Crystal  System  Method  Remark  Result
amorphous ZrO2 on amorphous Al2O3  Zr atom (bonded to 6 O at 2.02 to 2.24 Å; 2.1 Å from the defect's centre; 0.8 Å into the amorphous ZrO2 from the interface) at an O vacancy (charge +2; 1.9 Å into the amorphous ZrO2 from the interface) in a stack  r²SCAN ΔSCF on HSE06 geometries  atoms' shifts narrowly missed their lab check; one small model of the interface; includes a wider rearrangement of the stack; atoms move off their sites; the defect has rebonded away from its first site  ΔBE (Zr 3d, same atom, with defect minus without) 0.61 eV
amorphous Hf0.5Zr0.5O2 on amorphous SiO2  Zr atom (bonded to 6 O at 1.92 to 2.25 Å; 2.2 Å from the defect's centre; 4.7 Å into the amorphous Hf0.5Zr0.5O2 from the other interface) at an O vacancy (charge +2; 5.6 Å into the amorphous Hf0.5Zr0.5O2 from the interface) in a stack  PBEsol ΔSCF on HSE06 geometries  atoms' shifts narrowly missed their lab check; one small model of the interface; includes a wider rearrangement of the stack  ΔBE(Zr 3d) vs. the interior mean of defect-free amorphous Hf0.5Zr0.5O2 0.23 eV; Zr 3d initial-state shift with respect to the average binding energy in the interior of the amorphous Hf0.5Zr0.5O2 without the defect 0.24 eV; final-state contribution to the Zr 3d core-level shift relative to the mean line inside defect-free amorphous Hf0.5Zr0.5O2 -0.01 eV